First-principles data

At the PBEsol+D3 level, PbSiCS [R3m] shows an electron band mass of 0.26 m0.

According to PBEsol+D3, the (11-20) surface of InAl2Sb3 [P3m1] (6.7 Å film) has an ionization potential (IP) of 4.75 eV.

According to r2SCAN+D3(BJ), W3VS8 [Pmm2] has an enthalpy of formation of -1.00 eV/atom.

According to PBEsol, a neutral V(O) center (site 5 of 5) in LaAs₃O₉ [C222₁] (26 atoms per supercell, pure elements as reference) has an E_f of 1.14 eV.

At the PBE+D3(BJ) level, a sheet of β-MgCl2 [P-3m1] (2 layers) shows a CBM depth below vacuum of 2.26 eV.

At the PBEsol level, an In(Ge) center (site 6 of 7) in SiGe₇ [P3m1] (1-in-63 replacement) shows a calculated E_LUMO − E_HOMO of 0.000 eV.

According to PBE, the (001) surface of WPdSi [Pnma] (7.5 Å film) has a mean nearest-neighbour (NN) spacing of 2.471 Å, an extent of the slab's atomic coordinates along the surface normal of 6.130 Å and a shortest interatomic distance of 2.390 Å.

According to PBEsol, Li₄Zn₄Sb₃P [P-43m] (remark: doubtful) has an electron band mass of 0.07 m0.